* tetragonal Cr3 F10 H1 Li13 Mn2 Si10 (space group P4/mmm), (112) surface, nonmagnetic calculation: r2SCAN (remark: perhaps lowered by a distortion) surface energy 1.03 J/m²
* orthorhombic As2 Be1 In2 P2 Sn1 (space group Fmm2), (100) surface: r2SCAN surface energy 0.77 J/m²
* tetragonal Ba1 Bi3 Cl1 O4 Se1 (space group P4/nmm), (101) surface: r2SCAN surface energy 0.49 J/m²
* tetragonal N4 Pt1 Sc6 (space group I4/mmm), (114) surface: r2SCAN surface energy 1.42 J/m²
* hexagonal Ca1 O6 Si1 Te1 (space group P6$_3$22), (10$\bar{1}$2) surface: r2SCAN surface energy 1.09 J/m²
* MnB4 (space group P42/nmc), (101) surface: r2SCAN (remark: perhaps lowered by a distortion) surface energy 1.13 J/m²
* rhombohedral Bi3 I6 Te2 Tl1 (space group R$\bar{3}$m), (0001) surface: r2SCAN+rVV10 surface energy 0.12 J/m²
* rhombohedral BiI$_3$ (space group R$\bar{3}$), (10$\bar{1}$4) surface: r2SCAN+rVV10 surface energy 0.20 J/m²